[DFT-r2SCAN] W substituting for Al at the Σ7 (321)[-111] symmetric tilt grain boundary in CsCl-type RuAl, 1.0 solute atoms per nm² (remark: not checked against measurements; the solute's site lies off the boundary plane): segregation energy relative to the equivalent site in bulk RuAl (negative if bound), most stable site = 0.19 eV